Computed values

Formula & Symmetry & Functional & Calculated offset of the lowest direct gap above the band gap from the TASK meta-GGA [eV] \\
\hline
SrZn2N2 & P-3m1 & TASK & 0.00 \\
Ag2GaAlO4 & P-3m1 & TASK & 1.21 \\
Sr10(PO4)6S & P-3 & TASK & 0.00 \\
KTaWO6 & Ima2 & TASK & 0.21 \\